CrRuFeGe (R3m), point defect V_Ru×, simulation box of 32 atoms by PBEsol+DMFT => largest lasting moment of a d shell in the paramagnet 2.207 μB, largest instantaneous moment of a d shell 2.793 μB
Cr4GeC2As (P-6m2), (11-20) slab, 7.3 Å thick by PBEsol+DMFT => largest lasting moment of a d shell in the paramagnet 1.374 μB, largest instantaneous moment of a d shell 2.375 μB, mass enhancement of the quasiparticles 1.861
ordered Sr0.5Ca2.5V2O7 (Amm2) by PBEsol+DMFT => largest lasting moment of a d shell in the paramagnet 0.481 μB, largest instantaneous moment of a d shell 1.602 μB, mass enhancement of the quasiparticles 1.646
Ba2CaRuO6 (Fm-3m), (110) slab, 11.7 Å thick by PBEsol+DMFT (remark: not the ground state) => largest lasting moment of a d shell in the paramagnet 2.185 μB, largest instantaneous moment of a d shell 2.542 μB
Ti6Al2C, slab model of the (111) surface, roughly 14 angstroms thick, using the ordered phase's crystallographic axes, outermost aluminum atoms replaced by indium by PBEsol+DMFT => largest lasting moment of a d shell in the paramagnet 0.325 μB, largest instantaneous moment of a d shell 1.643 μB, mass enhancement of the quasiparticles 1.251
Rh2NiAl (Fm-3m), (110) slab, 8.3 Å thick by PBEsol+DMFT => largest lasting moment of a d shell in the paramagnet 0.684 μB, largest instantaneous moment of a d shell 1.181 μB, mass enhancement of the quasiparticles 1.865
NbAu8 (I4/mmm) by PBEsol+DMFT => largest lasting moment of a d shell in the paramagnet 0.478 μB, largest instantaneous moment of a d shell 1.870 μB, mass enhancement of the quasiparticles 1.182
B2 NiAl (Pm-3m) by PBEsol+DMFT => largest lasting moment of a d shell in the paramagnet 0.037 μB, largest instantaneous moment of a d shell 0.930 μB
Mn2Zn5Ga (Pbam), point defect V_Zn× (site 3 of 3), simulation box of 32 atoms by PBEsol+DMFT => largest lasting moment of a d shell in the paramagnet 2.751 μB, largest instantaneous moment of a d shell 3.057 μB
CoCr2Te4 (C2/m) by PBEsol+DMFT => largest lasting moment of a d shell in the paramagnet 3.411 μB, largest instantaneous moment of a d shell 3.629 μB
Mg2RhNiSb2 (Ibam) by PBEsol+DMFT => largest lasting moment of a d shell in the paramagnet 0.119 μB, largest instantaneous moment of a d shell 1.083 μB, mass enhancement of the quasiparticles 1.223
CaCrO3, (001) film, about 8 Å thick by PBEsol+DMFT (remark: not the ground state) => largest lasting moment of a d shell in the paramagnet 2.793 μB, largest instantaneous moment of a d shell 2.992 μB